Calculated properties

We ran HSE06-D3//r2SCAN+rVV10 on Ta(NtBu)(NEt2)3 adsorbed on hydroxylated wurtzite ZnO(0001), with 5.6 bridging OH per nm² (molecular adsorption, coverage 0.69 nm⁻²) (remark: not checked against measurements; partly dissociated, with a bond stretched by over 18%; the slab has an unscreened polarization field; a bond of the surface opens) and found that its electronic adsorption energy ΔE_ads, exothermic negative is -2.34 eV.